Calculated properties

We ran TASK on C on Si's site near the interface of nitrided SiO2 on 4H-SiC(11-20) (0.9 Å into the 4H-SiC from interface 2, at a site bonded to 1 C + 2 N + 1 O) (remark: one site in one model; one charge is only metastable; the same calculation in HSE06 missed its lab check) and found that its +1/0 trap level above the valence band edge of 4H-SiC is -0.16 eV, its 0/-1 trap level above the valence band edge of 4H-SiC is 3.11 eV and its -1/-2 trap level above the valence band edge of 4H-SiC is 3.60 eV. We ran TASK on a Si dangling bond (backed by three C) with N in place of the Si near the interface of Al2O3 on 4H-SiC(0001) (Si-face (0001) 4H-SiC under study at interface 1 with Al2O3, defect depth 0.9 Å in the 4H-SiC) (remark: one site in one model; the same calculation in HSE06 missed its lab check) and found that its +1/0 trap level above the valence band edge of 4H-SiC is 0.44 eV and its 0/-2 trap level above the valence band edge of 4H-SiC is 2.55 eV.